When Zr$_2$TaMoC$_4$(11-20) [#160] (t$_{film}$ = 4.8 Å) is calculated with HISS, the density of states within about 0.2 eV of the Fermi level is 0.195 states/eV per atom.
When a slab model of the (11-20) surface of Mn$_2$FeCo (thickness ~7 Å, Ni replacing the outermost Mn atoms) is calculated with DFT (PBEsol) (remark: doubtful), the density of states within about 0.2 eV of the Fermi level is 1.311 states/eV per atom, the spin polarisation near the Fermi level is -12.89 % and the largest spin moment on one atom is 2.976 μB.
We ran SG4 on the (100) surface of Au2Ag2SnBi [I4mm] (6.2 Å film) (remark: doubtful) and found that its density of states within about 0.2 eV of the Fermi level is 0.249 states/eV per atom.
We ran BEEF-vdW on TaRh$_2$(100) [#65] (t$_{film}$ = 5.8 Å) and found that its density of states within about 0.2 eV of the Fermi level is 0.657 states/eV per atom.
When WRh8 [I4/mmm] is calculated with GAM, the density of states within about 0.2 eV of the Fermi level is 1.063 states/eV per atom.
We ran r²SCAN+D3(BJ) on the (110) surface of RuPt5 [P4/mmm] (7.7 Å film) and found that its density of states within about 0.2 eV of the Fermi level is 1.306 states/eV per atom.
We ran HSEsol on HfIrCoIn(110) [#216] (t$_{film}$ = 4.5 Å) (remark: doubtful) and found that its density of states within about 0.2 eV of the Fermi level is 0.396 states/eV per atom.
We ran DFT (r2SCAN) on Mo$_2$CrRuN$_4$(11-20) [#156] (t$_{film}$ = 5.6 Å) and found that its density of states within about 0.2 eV of the Fermi level is 0.554 states/eV per atom.
When RhNi$_3$(001) [#59] (t$_{film}$ = 8.8 Å) is calculated with hybrid DFT (HSE06) (remark: doubtful: the run may have ended in a false, metastable or unconverged electronic or spin state), the density of states within about 0.2 eV of the Fermi level is 0.274 states/eV per atom, the spin polarisation near the Fermi level is -25.79 % and the largest spin moment on one atom is 1.199 μB.
When LaIrSn(10-10) [#189] (t$_{film}$ = 19.3 Å) is calculated with DFT (r2SCAN), the density of states within about 0.2 eV of the Fermi level is 0.681 states/eV per atom.
When a slab model of the (0001) surface of AsTe$_2$ (ca. 11 Å thick) is calculated with r²SCAN-L, the density of states within about 0.2 eV of the Fermi level is 1.106 states/eV per atom.
We ran optB86b-vdW on the (311) surface of L12 PdCu3 [Pm-3m] (6.6 Å film) (remark: doubtful) and found that its density of states within about 0.2 eV of the Fermi level is 0.355 states/eV per atom.
When V$_9$W(010) [#11] (t$_{film}$ = 6.3 Å) is calculated with DFT (r2SCAN), the density of states within about 0.2 eV of the Fermi level is 1.423 states/eV per atom.
We ran r²SCAN+SOC on Y$_3$PtAu$_2$In$_3$(10-10) [#189] (t$_{film}$ = 19.9 Å) (remark: doubtful) and found that its density of states within about 0.2 eV of the Fermi level is 0.559 states/eV per atom.
We ran hybrid DFT (HSE06) on SrPtIn(10-10) [#189] (t$_{film}$ = 6.6 Å) (remark: doubtful) and found that its density of states within about 0.2 eV of the Fermi level is 0.356 states/eV per atom.
We ran DFT (PBEsol) on Ti$_2$VC [#194] and found that its density of states within about 0.2 eV of the Fermi level is 1.086 states/eV per atom.
We ran DFT (PBEsol) on Ti$_4$SnBiN$_2$ [#187] and found that its density of states within about 0.2 eV of the Fermi level is 0.608 states/eV per atom, its shear modulus (Hill average) is 72.13 GPa, its Young's modulus (Hill average) is 185.6 GPa, its elastic constant C11 is 251.2 GPa, its elastic constant C12 is 124.7 GPa and its elastic constant C13 is 81.39 GPa.
We ran DFT (r2SCAN) on Hf$_5$In$_2$(100) [#12] (t$_{film}$ = 6.3 Å) and found that its density of states within about 0.2 eV of the Fermi level is 1.021 states/eV per atom.
We ran DFT (PBEsol) on the (10-10) surface of Hf3PtAl3Ge2 [P-62m] (5.9 Å film) and found that its density of states within about 0.2 eV of the Fermi level is 0.636 states/eV per atom.
When the (110) surface of Ba2Zn [I4/mmm] (14.3 Å film) is calculated with hybrid DFT (HSE06), the density of states within about 0.2 eV of the Fermi level is 0.939 states/eV per atom.
When Mo$_2$RhNi(110) [#47] (t$_{film}$ = 11.0 Å) is calculated with DFT (LDA), the density of states within about 0.2 eV of the Fermi level is 1.054 states/eV per atom.
When LaYAgAl(110) [#99] (t$_{film}$ = 10.1 Å) is calculated with v2-sregTM, the density of states within about 0.2 eV of the Fermi level is 0.942 states/eV per atom.
We ran EV93 on a slab model of the (11-20) surface of LiCrSe$_2$ (approximately 7 Å thick, {110} in cubic notation, with potassium replacing the outermost lithium) and found that its density of states within about 0.2 eV of the Fermi level is 0.337 states/eV per atom, its spin polarisation near the Fermi level is 100 % and its largest spin moment on one atom is 3.151 μB.
We ran DFT (PBEsol) on CaCu$_2$Si(11-20) [#166] (t$_{film}$ = 8.1 Å) and found that its density of states within about 0.2 eV of the Fermi level is 0.399 states/eV per atom.
We ran OFR2 on PtAuAgZn [#99] and found that its density of states within about 0.2 eV of the Fermi level is 0.267 states/eV per atom and its mean Fermi velocity is 10.15 10⁵ m/s.
When the (100) surface of LaCuAuGe2 [I-4m2] (8.5 Å film) is calculated with DFT (r2SCAN), the density of states within about 0.2 eV of the Fermi level is 0.417 states/eV per atom.
We ran rev-vdW-DF2 on CaPtP [#194] and found that its density of states within about 0.2 eV of the Fermi level is 0.485 states/eV per atom.
When V2MoSe6 [C2/m] is calculated with HISS (remark: doubtful), the density of states within about 0.2 eV of the Fermi level is 0.148 states/eV per atom.
We ran DFT (PBEsol) on HfZrBiSb(11-20) [#164] (t$_{film}$ = 6.2 Å) and found that its density of states within about 0.2 eV of the Fermi level is 0.587 states/eV per atom.
We ran HSEsol on a slab model of the (11-20) surface of YbZnSn (thickness ~9 Å, Pb replacing the outermost Sn atoms) and found that its density of states within about 0.2 eV of the Fermi level is 0.241 states/eV per atom.
We ran DFT (r2SCAN) on a slab model of the (11-20) surface of W$_2$Al (approximately 13 Å thick, {110} in cubic notation, with platinum replacing the outermost aluminum) and found that its density of states within about 0.2 eV of the Fermi level is 0.695 states/eV per atom.
We ran hybrid DFT (HSE06) on HfTa$_3$Si$_2$(110) [#42] (t$_{film}$ = 8.8 Å) and found that its density of states within about 0.2 eV of the Fermi level is 0.443 states/eV per atom.